Calculated properties

Task: estimate the PBEsol result for the band of the torsion of OH bonded to Si (mixed with the bend of OH bonded to Al; one mode per cell) at the reacting site before the step Al-O-H* + Hf(NMe2)4 → Al-O-Hf(NMe2)3* + HNMe2 (earlier: AlMe3 monomer binds at O-H and loses Me as CH4, then H2O replaces the grafted group's Me with OH, releasing CH4 (twice)) on Q³ α-cristobalite SiO₂(101) surface (4.9 SiOH nm⁻²) (1.6 nm² cell) (remark: such values missed their lab check in r2SCAN+rVV10).
Answer: harmonic wavenumber 962 cm⁻¹